Computed values

Q: What does DFT-r2SCAN give for NbMoC [Fdd2, No. 43]?
A: The Im ε_inter at ħω = 0.5 eV is 68, the Im ε_inter at ħω = 0.75 eV is 45, the Im ε_inter at ħω = 1 eV is 34, the Im ε_inter at ħω = 1.25 eV is 30, the Im ε_inter at ħω = 1.5 eV is 27 and the Im ε_inter at ħω = 2 eV is 24.

Q: What does DFT-r2SCAN give for Sr₄Cu₃Mn₂O₄Se₄ [C222, No. 21]?
A: The number of electrons in occupied 4p states per Se atom is 5.2 and the barycentre of the filled part of the Se 4p band referenced to the Fermi energy is -3.37 eV.

Task: estimate the DFT-r2SCAN result for MgVNi2 [P4/mmm].
Answer: absorption cross section per particle volume (C_abs/V) for a small sphere immersed in water, 400 to 700 nm 10 μm²/μm³ and absorption cross section per particle volume (C_abs/V) for a small sphere immersed in water, 700 to 1350 nm 4.8 μm²/μm³

Task: estimate the r²SCAN shifted to the HSE06 gap result for KZnBr3·2H2O [P21/c].
Answer: refractive index extrapolated to infinite wavelength 1.67, high-frequency dielectric constant 2.79, RI at 589 nm 1.70, Δn(λ → ∞) 0.047, birefringence Δn at 589 nm 0.053 and Abbe's number 37